With r²SCAN with a full core hole, we obtain for an O atom (of a hydroxyl; neighbours In at 2.11 Å (which has 5 O), Zn at 2.17 Å (4 O), Zn at 2.19 Å (4 O); H at 0.973 Å; 0.97 Å from the defect) at interstitial H (charge +1; as a hydroxyl; nearest metals In at 2.6 Å, Zn at 2.7 Å, Zn at 2.7 Å, Zn at 2.7 Å and Ga at 3.3 Å) in low-density amorphous InGaZnO<sub>4</sub> (5.24 g/cm³) (1 eV broadening, energies calibrated against the measured ZnO peak) (remark: not checked against measurements; a learned potential made the glass) an absolute height of the 1st of 2 peaks in the oxygen K-edge absorption spectrum of 1.56 Mb and an absolute height of the 2nd of 2 peaks in the oxygen K-edge absorption spectrum of 0.45 Mb.